First-principles data

- InZn6Sr2 (P-3m1): r2SCAN elastic stiffness constant C11 68.6 GPa, elastic stiffness constant C12 42.0 GPa, elastic stiffness constant C13 37.2 GPa, elastic stiffness constant C33 85.0 GPa, elastic stiffness constant C44 29.0 GPa, elastic stiffness constant C14 14.9 GPa
- GaInCu2Se4 (I-42m): r2SCAN elastic stiffness constant C11 88.7 GPa, elastic stiffness constant C12 56.2 GPa, elastic stiffness constant C13 54.2 GPa, elastic stiffness constant C33 86.7 GPa, elastic stiffness constant C44 37.6 GPa, elastic stiffness constant C66 39.1 GPa
- Sn2PdIrLa (P2_1/m): r2SCAN elastic stiffness constant C44 12.0 GPa, elastic stiffness constant C55 21.3 GPa, elastic stiffness constant C66 11.4 GPa, elastic stiffness constant C15 10.0 GPa, elastic stiffness constant C25 -6.1 GPa, elastic stiffness constant C35 -7.3 GPa
- NbCaF7 (P2_1/m): r2SCAN elastic stiffness constant C46 1.8 GPa
- Ag2Ca2Ba (Cmc2_1): r2SCAN elastic stiffness constant C11 30.0 GPa, elastic stiffness constant C12 24.3 GPa, elastic stiffness constant C13 22.7 GPa, elastic stiffness constant C22 40.7 GPa, elastic stiffness constant C23 18.2 GPa, elastic stiffness constant C33 35.6 GPa
- Cu4Ba3Sb4 (C2/m): r²SCAN+rVV10 elastic stiffness constant C44 29.7 GPa, elastic stiffness constant C55 30.4 GPa, elastic stiffness constant C66 35.3 GPa, elastic stiffness constant C15 0.2 GPa, elastic stiffness constant C25 4.2 GPa, elastic stiffness constant C35 1.5 GPa
- C20H14F4I2N4O2 (P-1): r²SCAN+rVV10 elastic stiffness constant C45 2.6 GPa, elastic stiffness constant C46 -1.4 GPa, elastic stiffness constant C56 -2.3 GPa
- SnCa8N2 (Immm): r²SCAN+rVV10 elastic stiffness constant C11 83.1 GPa, elastic stiffness constant C12 15.8 GPa, elastic stiffness constant C13 23.1 GPa, elastic stiffness constant C22 94.8 GPa, elastic stiffness constant C23 7.9 GPa, elastic stiffness constant C33 47.2 GPa